r2SCAN meta-GGA gives rhombohedral MoNb4C2N3 (space group R-3m) (at 5 gigapascals) (remark: doubtful: the k-mesh, or the interpolation on it, may be too coarse) a DOS near EF (about ±0.2 eV) of 0.476 states/eV per atom.
DFT-LDA gives AgF2 (space group P42/mnm) a DOS near EF (about ±0.2 eV) of 0.623 states/eV per atom.
r2SCAN meta-GGA predicts that CaF2-type NiSi2 has a DOS near EF (about ±0.2 eV) of 0.279 states/eV per atom and a mean Fermi speed of 7.386 10⁵ m/s.
DFT (PBEsol) gives cubic TiW (space group Pm-3m) (uniaxial [111] strain of +2.4%) a DOS near EF (about ±0.2 eV) of 1.629 states/eV per atom, a mean Fermi speed of 4.527 10⁵ m/s, an energy relative to the unstrained structure of 4.538 meV per atom and a stress along the uniaxial loading direction (positive for tension) of 3.727 GPa.
DFT (PBE) gives cubic Cs2NaCoF6 (space group Fm-3m) (remark: doubtful: the average over energy may be far from the value at the Fermi level itself, and can even change the other way) a DOS near EF (about ±0.2 eV) of 0.758 states/eV per atom.
WC gives trigonal Pt2Ge3 (space group P-3m1) (using the Ni2Ge3 cell parameters) a DOS near EF (about ±0.2 eV) of 0.443 states/eV per atom.
DFT-LDA predicts that Ti2ZrS3Se3 (space group P3m1) (+4.5% uniaxial strain along [1-100]) (remark: doubtful) has a DOS near EF (about ±0.2 eV) of 0.221 states/eV per atom.
DFT (PBE) gives Hf2FePt3 (space group R-3m) a DOS near EF (about ±0.2 eV) of 0.824 states/eV per atom, a spin polarization near the Fermi level of -54.39 % and a maximum atom-resolved spin moment of 2.444 μB.
r2SCAN meta-GGA gives MoIrCuAl6 (space group I4mm) a DOS near EF (about ±0.2 eV) of 0.384 states/eV per atom.
LAK predicts that rutile VO2 has a DOS near EF (about ±0.2 eV) of 0.428 states/eV per atom, a spin polarization near the Fermi level of 100 % and a maximum atom-resolved spin moment of 1.121 μB.
rev-vdW-DF2 gives rock-salt GaTe a DOS near EF (about ±0.2 eV) of 0.412 states/eV per atom and a mean Fermi speed of 11.09 10⁵ m/s.
revTPSS gives cubic Nb6CoCu (space group Pm-3) (uniaxial strain ∥ [001]: +1.6%, transverse dimensions constant) a DOS near EF (about ±0.2 eV) of 0.971 states/eV per atom.